First-principles data

With rVV10, we obtain for Cu2RhI6 [No. 148] a DOS near EF (about ±0.2 eV) of 1.099 states/eV per atom, a Voigt–Reuss–Hill shear modulus of 4.43 GPa, a Young's modulus (Voigt–Reuss–Hill average) of 12.58 GPa, an elastic constant C11 of 48.33 GPa, an elastic constant C12 of 35.64 GPa and an elastic constant C13 of 16.41 GPa.
With WC, we obtain for NbW2Re4 [I4mm] a DOS near EF (about ±0.2 eV) of 0.848 states/eV per atom.
Calculations on SnGa2GeP4 [No. 42] (lattice parameters set to SnIn2GeP4 values) with WC yield a DOS near EF (about ±0.2 eV) of 0.295 states/eV per atom.
With vdW-DF-cx, we obtain for B2 VRu [Pm-3m] a DOS near EF (about ±0.2 eV) of 1.659 states/eV per atom and an average Fermi velocity of 3.012 10⁵ m/s.
With optB86b-vdW, we obtain for WHfSiGe3 [No. 5] a DOS near EF (about ±0.2 eV) of 0.251 states/eV per atom.
Calculations on SrCa4Ag5 [No. 123] (biaxially strained by +1% in the (001) plane) with HISS yield a DOS near EF (about ±0.2 eV) of 0.582 states/eV per atom.
Calculations on Nb2BiN6 [No. 12] with DFT-r2SCAN yield a DOS near EF (about ±0.2 eV) of 0.871 states/eV per atom.
With AM05, we obtain for Rh7Cd [No. 225] a DOS near EF (about ±0.2 eV) of 1.216 states/eV per atom.
With DFT-PBEsol, we obtain for Mn6FeInO2 [No. 225] (biaxially strained by -3.6% in the (001) plane) a DOS near EF (about ±0.2 eV) of 0.789 states/eV per atom, a degree of spin polarisation around EF of -3.64 %, a largest on-site spin moment of 2.935 μB, an E_strained − E_unstrained of 19.45 meV per atom and an average in-plane normal stress (+ tensile, − compressive) of -7.877 GPa.
With DFT-r2SCAN, we obtain for Mg2RhCuO6 [No. 146] a DOS near EF (about ±0.2 eV) of 0.553 states/eV per atom.
With r2SCAN+rVV10, we obtain for a two-dimensional structure of PdNb2Se6 (lattice parameters set to PdNb2S6 values) a DOS near EF (about ±0.2 eV) of 0.196 states/eV per atom.
With DFT-PBEsol, we obtain for TiAu2 [No. 191] a DOS near EF (about ±0.2 eV) of 0.687 states/eV per atom, an average Fermi velocity of 4.371 10⁵ m/s, a Voigt–Reuss–Hill shear modulus of 42.65 GPa, a Young's modulus (Voigt–Reuss–Hill average) of 118.3 GPa, an elastic constant C11 of 268.4 GPa and an elastic constant C12 of 199.3 GPa.
With WC, we obtain for Ta4ZrFe5 [No. 123] (at 6 GPa) a DOS near EF (about ±0.2 eV) of 0.733 states/eV per atom, a degree of spin polarisation around EF of 65.46 % and a largest on-site spin moment of 1.088 μB.
Calculations on Y2GaAl4Si [No. 38] with DFT-r2SCAN yield a DOS near EF (about ±0.2 eV) of 0.221 states/eV per atom.
Calculations on V5Ga4 [No. 139] with DFT-r2SCAN yield a DOS near EF (about ±0.2 eV) of 0.479 states/eV per atom.
Calculations on CuGaOTe [No. 129] (lattice parameters set to CuAlOTe values) with BEEF-vdW yield a DOS near EF (about ±0.2 eV) of 0.408 states/eV per atom.
Calculations on Zr2AgAuIn4 [Amm2] with SOGGA yield a DOS near EF (about ±0.2 eV) of 0.475 states/eV per atom.
Calculations on Mn2NiMoO6 [No. 146] (at 6 GPa) with DFT-r2SCAN (remark: doubtful) yield a DOS near EF (about ±0.2 eV) of 0.415 states/eV per atom and a largest on-site spin moment of 4.193 μB.
Calculations on YCuPb [No. 194] with TASK yield a DOS near EF (about ±0.2 eV) of 0.235 states/eV per atom.
Calculations on Hf3VC3N [No. 8] (lattice parameters set to Ti3VC3N values) with SOGGA yield a DOS near EF (about ±0.2 eV) of 0.214 states/eV per atom.
With WC, we obtain for ScGe2 (scandium digermanide) [No. 12] a DOS near EF (about ±0.2 eV) of 0.336 states/eV per atom.
Calculations on B2 HfRu [Pm-3m] (-1.5% uniaxial strain along [111]) with LAK yield a DOS near EF (about ±0.2 eV) of 0.151 states/eV per atom, an average Fermi velocity of 7.727 10⁵ m/s, an E_strained − E_unstrained of 3.138 meV per atom and an axial stress under uniaxial loading (tensile positive) of -3.757 GPa.
With DFT-PBEsol, we obtain for KPrS2 [R-3m] a DOS near EF (about ±0.2 eV) of 1.592 states/eV per atom, an average Fermi velocity of 0.462 10⁵ m/s, a degree of spin polarisation around EF of 100 %, a Voigt–Reuss–Hill shear modulus of 25.04 GPa, a Young's modulus (Voigt–Reuss–Hill average) of 62.43 GPa and an elastic constant C11 of 83.02 GPa.
Calculations on Sc4AgNi2Mg [No. 166] with BEEF-vdW yield a DOS near EF (about ±0.2 eV) of 0.853 states/eV per atom.